Calculations on a (110) slab of IrCoCuAl [#216] (4.1 Å thick film) with GGA-PBEsol yield a density of states within about 0.2 eV of the Fermi level of 1.302 states/eV per atom, a spin polarisation near the Fermi level of -65.84 % and a largest spin moment on one atom of 1.558 μB.

With rVV10, we obtain for a two-dimensional crystal of TiSn₄S₉Se [#8] (1 ML) (remark: doubtful: the gap is so narrow that the bands may be inverted) a mean electron effective mass of 1.05 m_e.

With HISS, we obtain for a (110) slab of Sr₂CaBN₃ [#123] (13.0 Å thick film) a calculated band gap of 1.86 eV.

Calculations on the (100) surface of BaFeRhP2 [I-4m2] (7.7 Å film) with HSE (remark: doubtful: it includes the strain energy of another functional's geometry) yield a surface energy of 0.60 J/m2.

With r²SCAN+D3(BJ), we obtain for a (311) slab of Sr₂Rh [#225] (10.9 Å thick film) (remark: doubtful: the cells may differ in a second way, such as a distortion that only some of them made, so their differences needn't come from the stated change) a surface energy of 0.72 J/m2.

With r²SCAN, we obtain for Y₃PdNiCuAl₃ [#143] a density of states within about 0.4 eV of the Fermi level of 0.661 states/eV per atom.

Calculations on Zn substituting for Co in inverse Heusler Mn2CoGe [F-43m] (1 in 8) with GGA-PBEsol (remark: doubtful) yield a density of states within about 0.4 eV of the Fermi level of 0.791 states/eV per atom, a spin polarisation near the Fermi level of 59.61 %, a net spin moment of the cell of 23 μB and a largest spin moment on one atom of 2.641 μB.

Calculations on a (11-20) slab of SrMgPd₂ [#166] (9.0 Å thick film) with N12 (remark: doubtful) yield a density of states within about 0.2 eV of the Fermi level of 0.370 states/eV per atom.